Calculated properties

Formula; Symmetry; System; Theory; Remark; Result
ordered Nb0.5Ta0.5W; P4mm; -; PBEsol; -; volume per atom 17 Å³/atom
Ag3Cu2Cl5; C2/m; -; LDA; -; computed Eg (direct) 0.640 eV
Sc2RuFeO6; Pmm2; -; r²SCAN; doubtful; "electronic DOS in a window of about ±0.2 eV centered on the Fermi energy 0.336 states/eV per atom; spin polarization P close to the Fermi level -71.04 %; maximum local spin moment 3.720 μB"
AlB2-type TiB2; P6/mmm; -3% biaxial strain in the (11-20) plane; r²SCAN; -; "electronic DOS in a window of about ±0.2 eV centered on the Fermi energy 0.111 states/eV per atom; strain-induced change in total energy 34.20 meV per atom; direction-averaged in-plane stress σip (positive for tension) -22.33 GPa"